DFT results

At the r2SCAN level, a (31-1) slab of Fe2Ni8Ge (C2/m) shows a surface energy of 2.23 J/m2.
According to r2SCAN, a (21-3) slab of Gd2Fe12P7 (Pm) has a surface energy of 1.40 J/m2.